Computed values

formula  symmetry  case  method  remark  calculated band gap [eV]
(100)-oriented Pt8In surface  I4/mmm, no. 139  4.2 Å thick  HSE12s  -  0.00
SrPdP  Amm2, no. 38  -  HISS  -  0.00
(101)-oriented WMo4Si3 surface  I4/mcm, no. 140  10.9 Å thick  MVS  -  0.00
(010)-oriented Ca2GaAl2 surface  C2/m, no. 12  6.7 Å thick  HSE06  -  0.00
(10-10)-oriented NbMn2 Laves phase surface  -  8.2 Å thick  LDA  -  0.00
NbNiAl2  P4/mmm  (110) surface, 10.1 Å film  PBEsol  -  0.00
CsCN5O2  Cc, no. 9  -  HSE06  -  4.47
(110)-oriented TiS surface  I4_1md, no. 109  11.3 Å thick  PBEsol  doubtful: the gap is so narrow that the bands may be crossed or inverted  0.02
Zr2AlN  R-3m  (11-20) surface, 6.4 Å film  optPBE-vdW  -  0.00
InAlPAs  Cm, no. 8  -  PBEsol  -  1.03
WCo3  -  (100) film, about 8 Å thick ({0001} on the underlying hexagonal axes)  HISS  -  0.00
Mg3Ga  -  (111) film, about 12 Å thick, with Sn for the outermost Ga  HSE06  -  0.00
In3Ga2P4Sb  R3m  (11-20) surface, 4.1 Å film  HSE06  -  2.30
(010)-oriented BaC2 surface  C2/c, no. 15  4.7 Å thick  HSE06  -  3.90
RbTlI2  R-3m, no. 166  -  optB88-vdW  -  2.92
Ca2IrRh3  R-3m  -  LDA  -  0.00
Nb5Cr4Fe  P4/mmm  (110) surface, 6.5 Å film  HSE03  -  0.00
(110)-oriented La5Ag3 surface  P4/mmm, no. 123  5.3 Å thick  HSE06  -  0.00
(110)-oriented Rb2NbF2Br4 surface  C2/m, no. 12  11.9 Å thick  WC  doubtful: a missing or small moment may come from starting with too little spin, or none  0.00
Na2SrO2  P-3m1  (11-20) surface, 9.4 Å film  HISS+SOC  -  3.55
K2PdZnCdCl8  Cm, no. 8  -  B1WC  -  3.02
Pd4Te  P-421c  (101) surface, 7.9 Å film  HSE06  -  0.00
(10-10)-oriented IrNi5 surface  P-62m, no. 189  3.8 Å thick  HSE06  -  0.00
WMo2Ge6  Immm  -  r2SCAN  -  0.00